DFT results

HSE06 ΔSCF on r²SCAN+rVV10 geometries gives a surface O atom (bonded to Si, and to Si of the adsorbate; 0.1 Å above the adsorbate-free surface's top heavy atom) beside the adsorbed product of the step O-H* + Si2H6 → O-SiH3* + SiH4 on α-cristobalite SiO2(101) with 4.9 single silanols per nm² (coverage 0.61 per nm²) (remark: its lab check passed, but had no case like this; the product may have lower forms) an O 1s core ionization energy (relative to the vacuum level of the surface with no adsorbate, calibrated using one experimental peak) of 537.91 eV and an O 1s relative binding energy (substrate line set to zero) of -0.04 eV.